Calculated properties

compound & symmetry & system & functional & remark & result \\
\hline
In4N2PAs & I-4 & -1.5% biaxial strain in the (001) plane & PBEsol & - & frequency of the lowest Γ-point optical mode (negative values denote imaginary frequencies) 66.25 cm⁻¹ \\
AgCuHgGeSe4 & I-4 & +1% biaxial strain in the (100) plane, other dimensions held & PET-MAD-S 1.6+D3(BJ) (machine-learned potential) & - & frequency of the lowest Γ-point optical mode (negative values denote imaginary frequencies) 22.35 cm⁻¹ \\
Ga$_2$GeSe & No. 122 & at 4 GPa & HSE06 & - & frequency of the lowest Γ-point optical mode (negative values denote imaginary frequencies) 63.63 cm⁻¹ \\
VRhSb & F-43m & at 7.5 GPa & r2SCAN & - & frequency of the lowest Γ-point optical mode (negative values denote imaginary frequencies) 217.6 cm⁻¹ \\
ScMg$_4$Sr & No. 216 & +1.6% uniaxial strain along [110] & PBEsol & - & frequency of the lowest Γ-point optical mode (negative values denote imaginary frequencies) 105.6 cm⁻¹ \\
Cd$_3$InZn & No. 8 & - & HSE06 & - & frequency of the lowest Γ-point optical mode (negative values denote imaginary frequencies) 38.93 cm⁻¹ \\
V$_4$WZr & No. 216 & - & MACE-MPA-0 (machine-learned potential) & - & frequency of the lowest Γ-point optical mode (negative values denote imaginary frequencies) 113.8 cm⁻¹ \\
SrZrSi2O7 & C2 & - & r2SCAN+D3(BJ) & - & frequency of the lowest Γ-point optical mode (negative values denote imaginary frequencies) 57.71 cm⁻¹; average high-frequency dielectric constant 3.192; directionally averaged long-wavelength refractive index 1.786 \\
Pt$_4$Cr & No. 87 & - & SevenNet-l3i5 (machine-learned potential) & not the ground state & frequency of the lowest Γ-point optical mode (negative values denote imaginary frequencies) 67.58 cm⁻¹ \\
GeSn$_2$S$_3$Se$_3$ & No. 146 & - & r2SCAN+D3(BJ) & - & frequency of the lowest Γ-point optical mode (negative values denote imaginary frequencies) 67.04 cm⁻¹ \\
ZrS$_2$ & No. 61 & - & r2SCAN & - & frequency of the lowest Γ-point optical mode (negative values denote imaginary frequencies) 64.98 cm⁻¹ \\
ScLiCl$_4$ & No. 10 & - & optB88-vdW & - & frequency of the lowest Γ-point optical mode (negative values denote imaginary frequencies) 93.67 cm⁻¹ \\
HfTiSn2C4 & P3m1 & -3% biaxial strain in the (11-20) plane, other dimensions held & PBEsol & - & frequency of the lowest Γ-point optical mode (negative values denote imaginary frequencies) 49.13 cm⁻¹ \\
SnGeSe4 & C2 & -3% uniaxial strain along [100] & PET-OMat-S (machine-learned potential) & - & frequency of the lowest Γ-point optical mode (negative values denote imaginary frequencies) 42.61 cm⁻¹ \\
TaGa$_2$AsO$_8$ & No. 65 & - & r2SCAN+D3(BJ) & - & frequency of the lowest Γ-point optical mode (negative values denote imaginary frequencies) -64.73 cm⁻¹; average high-frequency dielectric constant 4.541; directionally averaged long-wavelength refractive index 2.131 \\
ZrTi2Ru & P4mm & - & PET-OMAD-S (machine-learned potential) & - & frequency of the lowest Γ-point optical mode (negative values denote imaginary frequencies) 137.3 cm⁻¹ \\
Ge$_3$N$_2$O$_3$ & No. 63 & on the lattice of Ti3N2O3 & r2SCAN & - & frequency of the lowest Γ-point optical mode (negative values denote imaginary frequencies) -66.64 cm⁻¹; average high-frequency dielectric constant 5.248; directionally averaged long-wavelength refractive index 2.291 \\
Pb5SSeTe3 & No. 160 & - & PET-MAD-S 1.6 (machine-learned potential) & - & frequency of the lowest Γ-point optical mode (negative values denote imaginary frequencies) 26.76 cm⁻¹ \\
Cu$_5$Ti & No. 65 & - & MACE-MPA-0 (machine-learned potential) & - & frequency of the lowest Γ-point optical mode (negative values denote imaginary frequencies) 127.3 cm⁻¹ \\
Zn$_2$Ag$_2$Eu & No. 139 & - & SevenNet-l3i5 (machine-learned potential) & - & frequency of the lowest Γ-point optical mode (negative values denote imaginary frequencies) 67.83 cm⁻¹ \\
ScBa$_2$SbO$_6$ & No. 225 & +1.5% biaxial strain in the (001) plane & r2SCAN & - & frequency of the lowest Γ-point optical mode (negative values denote imaginary frequencies) 111.2 cm⁻¹; average high-frequency dielectric constant 4.207; directionally averaged long-wavelength refractive index 2.051; Δn (n$_e$ − n$_o$) 0.005 \\
GaFe$_2$Ge & No. 225 & - & PBEsol & - & frequency of the lowest Γ-point optical mode (negative values denote imaginary frequencies) 159.6 cm⁻¹ \\
CaInSiH & P3m1 & - & HSE06 & - & frequency of the lowest Γ-point optical mode (negative values denote imaginary frequencies) 124.8 cm⁻¹ \\
Mg3CdZn2O6 & P3m1 & - & SevenNet-l3i5 (machine-learned potential) & - & frequency of the lowest Γ-point optical mode (negative values denote imaginary frequencies) 45.03 cm⁻¹ \\